Computed values

According to DD-r²SCAN + one-dimensional multiphonon theory with HSE06 coupling, a Ni atom occupying a Mg lattice site in periclase (magnesium monoxide) (net spin 2 μB at charge 0 and 1 μB at charge -1) (remark: such values missed their lab check badly, and real capture can be far faster) has a σn (direct multiphonon, 300 K, q = 0) of 4.4e-16 cm².
At the r²SCAN + one-dimensional multiphonon theory with HSE06 coupling level, a pair made of a Be atom occupying a Ga lattice site and a Zn atom occupying a Ga lattice site in wurtzite gallium mononitride (P63mc, #186) (net spin 1 μB at charge -1 and 0 μB at charge -2) (remark: the pair isn't bound at some charges; from an extrapolated curve; other routes probably dominate; near or past the s-wave limit, so it only shows fast capture; such values missed their lab check badly, and real capture can be far faster) shows a direct multiphonon-emission cross section for valence-band hole capture at 300 K, q = -2 of 3.5e-14 cm².
At the HISS + one-dimensional multiphonon theory with HSE06 coupling level, a pair made of an O atom occupying a C lattice site and a Sc atom occupying a Si lattice site in 4H-carborundum (P63mc, #186) (on the hexagonal site of C and the quasi-cubic site of Si, net spin 0 μB at charge +1 and 1 μB at charge 0) (remark: the carrier changes its orbital on the way; such values missed their lab check badly, and real capture can be far faster) shows a direct multiphonon-emission cross section for valence-band hole capture at 300 K, q = 0 of 4.7e-23 cm².
At the HSE06 + one-dimensional multiphonon theory level, Sr on Hf's site in HfO2 (Pca21) (net spin 2 μB at charge +2 and 1 μB at charge +1, in a metastable form at charge +1) (remark: the same atoms are lower as another defect; from an extrapolated curve; such values missed their lab check badly, and real capture can be far faster) shows a direct multiphonon-emission cross section for valence-band hole capture at 300 K, q = +1 of 1.2e-17 cm², a direct multiphonon-emission cross section for valence-band hole capture at 150 K, q = +1 of 1.3e-18 cm², a direct multiphonon-emission cross section for valence-band hole capture at 450 K, q = +1 of 3.5e-17 cm², a direct multiphonon rate coefficient for hole capture at T = 300 K into the defect with initial charge q = +1 of 7.6e-11 cm³/s and an Ea(σp) near 300 K, q = +1 before capture of 0.08 eV.
According to HSE06 + one-dimensional multiphonon theory, a pair made of a substitutional Te impurity and a C interstitial defect in diamond cubic elemental silicon (net spin 1 μB at charge +1 and 0 μB at charge 0) (remark: other routes probably dominate; such values missed their lab check badly, and real capture can be far faster) has a σn (direct multiphonon, 300 K, q = +1) of 1.8e-20 cm², a σn (direct multiphonon, 150 K, q = +1) of 1.1e-21 cm², a σn (direct multiphonon, 450 K, q = +1) of 1.8e-19 cm², an electron capture coefficient Cn at 300 K by direct multiphonon capture, initial charge state +1 of 3.8e-13 cm³/s and a thermal activation energy of σn near 300 K, electron capture at q = +1 of 0.14 eV.
At the DD-r²SCAN + one-dimensional multiphonon theory with HSE06 coupling level, a Ti atom occupying an Al lattice site in wurtzite aluminium nitride (net spin 0 μB at charge +1 and 1 μB at charge 0) (remark: from an extrapolated curve; other routes probably dominate; such values missed their lab check badly, and real capture can be far faster) shows a σn (direct multiphonon, 300 K, q = +1) of 8.7e-22 cm².
According to HISS + one-dimensional multiphonon theory with HSE06 coupling, a Rh atom occupying an In lattice site in bixbyite diindium trioxide (Ia-3, #206) (on the In site with 6 O neighbours at a mean 2.18 Å, net spin 2 μB at charge +2 and 1 μB at charge +1) (remark: the carrier changes its orbital on the way; the host also self-traps holes; from an extrapolated curve; the repulsion is overstated; such values missed their lab check badly, and real capture can be far faster) has a direct multiphonon-emission cross section for valence-band hole capture at 300 K, q = +1 of 1.2e-21 cm².
According to DD-r²SCAN + one-dimensional multiphonon theory with HSE06 coupling, a Zn atom occupying a Zr lattice site in baddeleyite (zirconium(IV) oxide) (net spin 2 μB at charge +2 and 1 μB at charge +1) (remark: the same atoms are lower as another defect; one charge is never the lowest (negative U); the host also self-traps holes; from an extrapolated curve; such values missed their lab check badly, and real capture can be far faster) has a direct multiphonon-emission cross section for valence-band hole capture at 300 K, q = +1 of 1.2e-16 cm².
According to DD-r²SCAN + one-dimensional multiphonon theory with HSE06 coupling, Al on Si's site next to C on Si's site in beta-Si3N4 (P63/m) (net spin 0 μB at charge -1 and 1 μB at charge -2) (remark: the pair isn't bound at some charges; from an extrapolated curve; such values missed their lab check badly, and real capture can be far faster) has a σn (direct multiphonon, 300 K, q = -1) of 5.8e-18 cm².
At the r²SCAN + one-dimensional multiphonon theory with HSE06 coupling level, a pair made of a P atom occupying a Si lattice site and a P atom occupying a Si lattice site in quartz (silicon(IV) oxide) (P3221, #154) (net spin 1 μB at charge +1 and 0 μB at charge 0) (remark: one charge is never the lowest (negative U); one vibration describes it poorly; such values missed their lab check badly, and real capture can be far faster) shows a direct multiphonon-emission cross section for valence-band hole capture at 300 K, q = 0 of 2.3e-17 cm².
According to r²SCAN + one-dimensional multiphonon theory with HSE06 coupling, a S atom occupying an O lattice site in HfZrO4 (hafnium zirconate) (Pc, #7) (on the O site with 2 Hf + 1 Zr neighbours at a mean 2.11 Å, net spin 0 μB at charge +2 and 1 μB at charge +1, in a metastable form at charge +1) (remark: one charge is never the lowest (negative U); the carrier changes its orbital on the way; one vibration describes it poorly; from an extrapolated curve; other routes probably dominate; such values missed their lab check badly, and real capture can be far faster) has a σn (direct multiphonon, 300 K, q = +2) of 9.1e-15 cm².